orthorhombic AuK3Sn4 (space group Pmmn, no. 59) by DFT (r2SCAN) → calculated energy gap 0.63 eV
Pb4SiO4Br4 (space group P21/c) by r²SCAN+rVV10 → calculated energy gap 3.49 eV
monoclinic Cl3STa (space group Pc, no. 7) by hybrid DFT (HSE06) → calculated energy gap 3.15 eV
tetragonal CuInSe4Sn (space group I-4, no. 82) by hybrid DFT (HSE06) → calculated energy gap 1.28 eV [experiment: CuInSe4Sn (tetragonal): band gap = 0.71 eV]